Compound; Case; Theory; Remark; Result
amorphous InGaZnO4 (a-InGaZnO4); "In atom (bonded to 5 O; 3.84 Å from the defect) at an O vacancy holding one H (charge -1; as H on metal; the missing O was bonded to 1 In, 2 Ga and 1 Zn; nearest metals Zn at 1.8 Å, Ga at 2.2 Å, Ga at 2.4 Å, In at 2.5 Å and Ga at 2.9 Å)"; HSE06 on r2SCAN geometries; "such values missed their lab check, which had only other elements; a learned potential made the glass; it may ionize in a larger cell; metals trap two of the electrons, and in HSE06 such forms are almost never as stable as charge +1; includes a lasting rearrangement of the glass"; quadrupole coupling constant C_Q of ¹¹⁵In 271 MHz
In-Ga-O in the amorphous phase (In:Ga at. ratio 3:1); "In atom (bonded to 4 O; to 5 O without the defect; 2.63 Å from the defect) at an O vacancy holding one H (charge +1; as H on metal; the missing O was bonded to 2 In and 1 Ga; nearest metals Ga at 1.8 Å, In at 2.6 Å, In at 2.6 Å, Ga at 2.9 Å and In at 3.6 Å)"; LAK on r2SCAN geometries; "such values missed their lab check, which had only other elements; a learned potential made the glass"; quadrupole coupling constant C_Q of ¹¹⁵In -335 MHz
amorphous In-Ga oxide (In:Ga = 1:1); "In atom (with a share of the trapped electrons; neighbours O at 2.09, 2.18, 2.24 and 2.36 Å; nearest metal In at 2.98 Å; 1.72 Å from the defect) at an O vacancy (charge 0; the missing O was bonded to 3 In; nearest metals In at 1.7 Å, In at 1.9 Å, In at 2.6 Å, Ga at 3.4 Å and Ga at 3.5 Å)"; r2SCAN; "such values missed their lab check, which had only other elements; a learned potential made the glass"; "quadrupole coupling constant C_Q of ¹¹⁵In 299 MHz; η (EFG) 0.41"
amorphous In-Ga-Zn-O (In:Ga:Zn = 4:2:3); "In atom (bonded to 6 O; 3.71 Å from the defect) at an O vacancy holding one H (charge +1; as H on metal; the missing O was bonded to 2 In and 1 Ga; nearest metals Ga at 1.7 Å, In at 2.2 Å, In at 2.3 Å, Zn at 2.7 Å and Zn at 3.5 Å)"; HSE06 on r2SCAN geometries; "such values missed their lab check, which had only other elements; a learned potential made the glass"; quadrupole coupling constant C_Q of ¹¹⁵In -168 MHz